TaGe (Immm)
functional: r2SCAN
number of 5d electrons per tantalum atom in filled states: 4.1
DOS-weighted average of E − EF over occupied Ta 5d states: -2.33 eV
number of 4s electrons per germanium atom in filled states: 1.3
DOS-weighted average of E − EF over occupied Ge 4s states: -9.44 eV
number of 4p electrons per germanium atom in filled states: 2.9
DOS-weighted average of E − EF over occupied Ge 4p states: -3.76 eV